Compound & Symmetry & Method & Remark & Formation energy [eV per atom] \\
\hline
PdTi$_6$Sb & Pm$\bar{3}$, no. 200 & PET-MAD-S 1.6 (machine-learned potential) & - & -0.38 \\
Pb$_4$Ge$_2$TeSe$_5$ & C2/m, no. 12 & r²SCAN & - & -0.44 \\
Ba2Mg2ScBi4 & C2/m & DFT-LDA & doubtful: it includes the strain energy of another functional's geometry & -0.76 \\
Al$_2$RhRu & Fm$\bar{3}$m, no. 225 & DFT-LDA & doubtful: it includes the strain energy of another functional's geometry & -0.91 \\
FeRuP$_4$ & P2/m, no. 10 & r²SCAN & - & -0.54 \\
In$_2$Ag$_2$SeTe$_3$ & C2, no. 5 & AM05 & - & -0.24 \\
Y3Cu2AgAl3 & P-6 & r²SCAN & - & -0.49 \\
Ba4Zn2BiSb3 & Cm & PET-OMat-S (machine-learned potential) & - & -0.79 \\